With r2SCAN+rVV10, we obtain for an Co cluster (n = 4) deposited on α-cristobalite SiO2(101) with 4.9 Q³ (single) silanols per nm² (remark: this method missed its lab check; reactions weren't searched for, so a lower one may exist) an energy of a form that breaks surface bonds, relative to the lowest intact form of -1.80 eV.
Calculations on a 3-atom Pd cluster on W(110), with half a layer of O in threefold hollows (2×1) with r2SCAN+rVV10 (remark: this method missed its lab check; reactions weren't searched for, so a lower one may exist) yield an energy of a form that breaks surface bonds, relative to the lowest intact form of -0.29 eV.
Calculations on a 1T-HfS2-monolayer-supported Fe2 cluster with r2SCAN+rVV10 (remark: this method missed its lab check; reactions weren't searched for, so a lower one may exist) yield an energy of a form that breaks surface bonds, relative to the lowest intact form of -0.29 eV.
Calculations on a 2-atom Rh cluster on the hydroxylated m-HfO2 (-111) surface, with terminal and bridging OH coverages of 2.3 and 2.3 nm⁻² with r2SCAN+rVV10 (remark: this method missed its lab check; reactions weren't searched for, so a lower one may exist) yield an energy of a form that breaks surface bonds, relative to the lowest intact form of -0.37 eV.
With PBEsol, we obtain for 4-atom Nb cluster on clean W2N(001) in the tetragonal β-Mo2N structure type (remark: the surface is metastable, as it has a lower form; the same calculation in r2SCAN+rVV10 missed its lab check; reactions weren't searched for, so a lower one may exist) an energy of a form that breaks surface bonds, relative to the lowest intact form of -0.24 eV.
With PBEsol, we obtain for a 2-atom Ru cluster on θ-TaN(0001), with a full layer of NH in the places of the next N (remark: an idealized termination; the same calculation in r2SCAN+rVV10 missed its lab check; reactions weren't searched for, so a lower one may exist) an energy of a form that breaks surface bonds, relative to the lowest intact form of -2.48 eV.
Calculations on a 5-atom magnesium cluster on oxygen-covered Ru(0001) (1/4 monolayer, hcp hollows, 2×2) with r2SCAN+rVV10 (remark: the slab's magnetism may be an artefact; this method missed its lab check; reactions weren't searched for, so a lower one may exist) yield an energy of a form that breaks surface bonds, relative to the lowest intact form of -4.41 eV.
Calculations on Fe_3 cluster on TiN(111) with O at 100% of the next-layer N sites with r2SCAN+rVV10 (remark: an idealized termination; this method missed its lab check; reactions weren't searched for, so a lower one may exist) yield an energy of a form that breaks surface bonds, relative to the lowest intact form of -1.07 eV.